First-principles data

crystal	space group	system	method	lattice constant a [Å]	lattice constant b [Å]	lattice constant c [Å]	mean distance from the doped site to its 4 nearest neighbours [Å]	change in volume per atom [%]
GaAlAsSb	Pm	germanium-for-gallium substitution (site 2 of 2), 25% Ge substitution	r2SCAN	6.895	4.189	7.249	2.614	1.031